Crystal, Symmetry, System, Functional, Remark, Highest optical phonon frequency at Γ [cm^-1]
GeSi5Sn2, #35, -, PET-OMAD-S (machine-learned potential), without LO-TO splitting, 451
AgHg2GaS4, I-42m, -1% biaxial strain in the (001) plane, DFT (LDA), without LO-TO splitting, 340
Cd2Hg2ZnSe5, Cm, -1.5% biaxial strain in the (001) plane, DFT-PBEsol, without LO-TO splitting, 212
C3Ge5, #160, -, DFT-PBEsol, without LO-TO splitting, 712
Al3As5Ga2, #8, -0.8% uniaxial strain along [100], SevenNet-0 (machine-learned potential), without LO-TO splitting, 321
Ga2GeSb2Te7, #164, -, r2SCAN+rVV10, without LO-TO splitting, 185
wurtzite-stannite CdCu2Se4Si, -, +2.25% shear strain between [100] and [001], DFT-r2SCAN, without LO-TO splitting, 412
In3AlP3Sb, Pmm2, on the lattice of In3AlAs3Sb, DFT-r2SCAN, without LO-TO splitting, 343